Calculated properties

With HSE06 on r2SCAN+rVV10 geometries, we obtain for a vacuum-separated HfO<sub>2</sub> (011) slab containing 8 cation planes and constructed from the non-centrosymmetric orthorhombic structure (space group Pca2_1) (polar axis c, at +3% biaxial strain, with 1 × (OH⁻ added on the positive face and H⁺ added on the negative face) per 39 Å² cell) (remark: not checked against measurements; rough, as the bare film leaves this phase) an energy change from the bare film (per pair of charges put on the faces, taking up H2O, negative if favorable) of -0.780 eV.